Calculations on an O atom (bonded to 2 Ga and 2 Zn; 3.28 Å from the defect) at interstitial H (charge -1; as H on metal; nearest metals Zn at 1.7 Å, In at 1.8 Å, In at 2.6 Å, In at 3.3 Å and Ga at 3.7 Å) in amorphous In-Ga-Zn-O (In:Ga:Zn = 3:2:1) with r2SCAN (remark: not checked against measurements; a learned potential made the glass; usually not the lowest form at this charge; without the cell's charged background, about 0.2 eV higher per unit of positive charge; with the core hole its sign may differ) yield an O 1s BE shift (initial state only) vs. mean O BE of the defect-free film of 0.26 eV and a ΔE_B(O 1s, initial state) with respect to the same site in the defect-free cell of 0.34 eV.

Calculations on an O atom (of a hydroxyl; neighbours Ga at 1.92 Å (which has 4 O), Ga at 1.95 Å (5 O); H at 0.993 Å; 0.99 Å from the defect) at interstitial H (charge +1; as a hydroxyl; nearest metals Ga at 2.3 Å, Ga at 2.4 Å, Ga at 2.7 Å, Ga at 2.9 Å and Ga at 3.0 Å) in amorphous Ga-Zn-O with Ga:Zn = 5:1 with r2SCAN (remark: not checked against measurements; a learned potential made the glass; without the cell's charged background, about 0.2 eV higher per unit of positive charge; with the core hole its sign may differ) yield an O 1s BE shift (initial state only) vs. mean O BE of the defect-free film of 0.73 eV and a ΔE_B(O 1s, initial state) with respect to the same site in the defect-free cell of 1.16 eV.

Calculations on an O atom (bonded to 1 In, 1 Ga and 2 Zn; 3.39 Å from the defect) at an O vacancy holding two H (charge +2; as one H on metal and a hydroxyl; the missing O was bonded to 1 Ga and 3 Zn; nearest metals Zn at 1.9 Å, Zn at 2.0 Å, Zn at 2.3 Å, Ga at 3.1 Å and Zn at 3.4 Å) in amorphous In-Ga-Zn oxide (In:Ga:Zn = 2:1:3) with r2SCAN (remark: not checked against measurements; a learned potential made the glass; without the cell's charged background, about 0.2 eV higher per unit of positive charge; with the core hole its sign may differ) yield an O 1s BE shift (initial state only) vs. mean O BE of the defect-free film of 0.85 eV and a ΔE_B(O 1s, initial state) with respect to the same site in the defect-free cell of 0.12 eV.

Calculations on an O atom (bonded to 2 Ga and 1 Zn; 3.35 Å from the defect) at an O vacancy holding one H (charge -1; as H on metal; the missing O was bonded to 3 Ga; nearest metals Ga at 1.6 Å, Ga at 1.7 Å, Ga at 2.2 Å, Zn at 3.3 Å and Ga at 3.5 Å) in amorphous Ga-Zn-O with Ga:Zn = 2:1 with r2SCAN (remark: not checked against measurements; a learned potential made the glass; metals trap two of the electrons; without the cell's charged background, about 0.2 eV higher per unit of positive charge; with the core hole its sign may differ) yield an O 1s BE shift (initial state only) vs. mean O BE of the defect-free film of -0.01 eV and a ΔE_B(O 1s, initial state) with respect to the same site in the defect-free cell of -0.13 eV.

With r2SCAN, we obtain for an O atom (of a hydroxyl; neighbours Ga at 1.93 Å (which has 6 O), In at 2.08 Å (5 O); H at 1.011 Å; 1.01 Å from the defect) at an O vacancy holding two H (charge +2; as one H on metal and a hydroxyl; the missing O was bonded to 2 In and 2 Ga; nearest metals Ga at 1.8 Å, Ga at 1.9 Å, In at 2.7 Å, In at 3.2 Å and Ga at 3.5 Å) in amorphous In-Ga-O with In:Ga = 2:1 (remark: not checked against measurements; a learned potential made the glass; includes a lasting rearrangement of the glass; without the cell's charged background, about 0.2 eV higher per unit of positive charge; with the core hole its sign may differ) an O 1s BE shift (initial state only) vs. mean O BE of the defect-free film of 0.59 eV and a ΔE_B(O 1s, initial state) with respect to the same site in the defect-free cell of 0.85 eV.

Calculations on an O atom (bonded to 2 In and 2 Zn; 3.69 Å from the defect) at an O vacancy holding one H (charge +1; as H on metal; the missing O was bonded to 3 In and 1 Zn; nearest metals In at 2.1 Å, Zn at 2.4 Å, In at 2.6 Å, In at 2.7 Å and In at 3.0 Å) in amorphous In-Zn-O with In:Zn = 2:1 with r2SCAN (remark: not checked against measurements; a learned potential made the glass; includes a lasting rearrangement of the glass; without the cell's charged background, about 0.2 eV higher per unit of positive charge; with the core hole its sign may differ) yield an O 1s BE shift (initial state only) vs. mean O BE of the defect-free film of -0.48 eV and a ΔE_B(O 1s, initial state) with respect to the same site in the defect-free cell of 0.21 eV.

With r2SCAN, we obtain for an O atom (bonded to 1 In and 2 Ga; 2.33 Å from the defect) at interstitial H (charge -1; as H on metal; nearest metals Ga at 1.7 Å, In at 1.9 Å, In at 2.4 Å, Ga at 2.9 Å and Ga at 3.4 Å) in amorphous In-Ga-O with In:Ga = 1:2 (remark: not checked against measurements; a learned potential made the glass; usually not the lowest form at this charge; without the cell's charged background, about 0.2 eV higher per unit of positive charge; with the core hole its sign may differ) an O 1s BE shift (initial state only) vs. mean O BE of the defect-free film of -0.13 eV and a ΔE_B(O 1s, initial state) with respect to the same site in the defect-free cell of -0.60 eV.

With r2SCAN, we obtain for an O atom (bonded to 2 In and 2 Ga; 3.06 Å from the defect) at an O vacancy holding one H (charge +1; as H on metal; the missing O was bonded to 2 Ga and 1 Zn; nearest metals Ga at 1.9 Å, Ga at 1.9 Å, Zn at 2.3 Å, Zn at 3.6 Å and Zn at 3.7 Å) in amorphous In-Ga-Zn-O (In:Ga:Zn = 1:4:1) (remark: not checked against measurements; a learned potential made the glass; without the cell's charged background, about 0.2 eV higher per unit of positive charge; with the core hole its sign may differ) an O 1s BE shift (initial state only) vs. mean O BE of the defect-free film of 0.85 eV and a ΔE_B(O 1s, initial state) with respect to the same site in the defect-free cell of 0.21 eV.

Calculations on an O atom (neighbours Zn at 1.93 Å (which has 4 O), In at 2.16 Å (6 O), In at 2.21 Å (5 O), In at 2.23 Å (5 O); 2.73 Å from the defect) at an O vacancy holding one H (charge +1; as H on metal; the missing O was bonded to 2 In and 2 Zn; nearest metals Zn at 1.9 Å, In at 2.1 Å, Zn at 2.6 Å, In at 3.0 Å and In at 3.6 Å) in amorphous In-Zn-O with In:Zn = 1:1 with r2SCAN (remark: not checked against measurements; a learned potential made the glass; without the cell's charged background, about 0.2 eV higher per unit of positive charge; with the core hole its sign may differ) yield an O 1s BE shift (initial state only) vs. mean O BE of the defect-free film of 0.36 eV and a ΔE_B(O 1s, initial state) with respect to the same site in the defect-free cell of 0.18 eV.

With r2SCAN, we obtain for an O atom (bonded to 1 Ga and 3 Zn; 3.26 Å from the defect) at interstitial H (charge +1; as a hydroxyl; nearest metals Ga at 2.4 Å, Zn at 2.4 Å, Ga at 3.0 Å, Zn at 3.1 Å and Zn at 3.5 Å) in amorphous Ga-Zn-O with Ga:Zn = 1:1 (remark: not checked against measurements; a learned potential made the glass; without the cell's charged background, about 0.2 eV higher per unit of positive charge; with the core hole its sign may differ) an O 1s BE shift (initial state only) vs. mean O BE of the defect-free film of 0.25 eV and a ΔE_B(O 1s, initial state) with respect to the same site in the defect-free cell of -0.02 eV.

Calculations on an O atom (bonded to 2 In, 1 Ga and 1 Zn; 2.67 Å from the defect) at an O vacancy holding one H (charge -1; as H on metal; the missing O was bonded to 2 In, 1 Ga and 1 Zn; nearest metals Ga at 2.1 Å, In at 2.2 Å, Zn at 2.2 Å, In at 2.4 Å and Zn at 3.2 Å) in amorphous In-Ga-Zn-O (In:Ga:Zn = 1:3:2) with r2SCAN (remark: not checked against measurements; a learned potential made the glass; it may ionize in a larger cell; metals trap two of the electrons, and in HSE06 such forms are almost never as stable as charge +1; without the cell's charged background, about 0.2 eV higher per unit of positive charge; with the core hole its sign may differ) yield an O 1s BE shift (initial state only) vs. mean O BE of the defect-free film of -0.18 eV and a ΔE_B(O 1s, initial state) with respect to the same site in the defect-free cell of 0.05 eV.

Calculations on an O atom (bonded to 1 In, 1 Ga and 2 Zn; 2.89 Å from the defect) at an O vacancy with one H 2.3 Å away (charge -1; as H on metal; the missing O was bonded to 1 Ga and 3 Zn; the metals nearest to the vacant site are Ga at 1.5 Å, Zn at 1.7 Å, Zn at 1.7 Å, Zn at 2.6 Å and In at 3.4 Å) in amorphous In-Ga-Zn-O (In:Ga:Zn = 1:3:6) with r2SCAN (remark: not checked against measurements; a learned potential made the glass; metals trap two of the electrons, and in HSE06 such forms are almost never as stable as charge +1; without the cell's charged background, about 0.2 eV higher per unit of positive charge; with the core hole its sign may differ) yield an O 1s BE shift (initial state only) vs. mean O BE of the defect-free film of -0.35 eV and a ΔE_B(O 1s, initial state) with respect to the same site in the defect-free cell of -0.25 eV.